r2SCAN+rVV10 run on methylated amorphous SiO2 as a model for SiOCH, with 2.8 Si–CH3 nm⁻² and 1.4 OH nm⁻², reaction O-H* + Ru(dmbd)(CO)3 → O-Ru(CO)3(dmbd·H)* (Ru(dmbd)(CO)3 = tricarbonyl(2,3-dimethylbutadiene)ruthenium) at a full inhibitor layer of acetic acid (bound by AcOH + OH* → C2H3O2* + H2O; 0.7 per nm²), simulation cell cross-section 1.45 nm² (remark: an unconfirmed saddle; one patch of a glass that a learned potential made; the slab may have a lower form) finished: Bader charge of the reacting O atom at the transition state = -1.56 e, Bader charge of the reacting H atom at the transition state = 0.20 e, Bader charge of the reacting Ru atom at the transition state = 0.94 e, Bader charge of the reacting C atom at the transition state = -0.20 e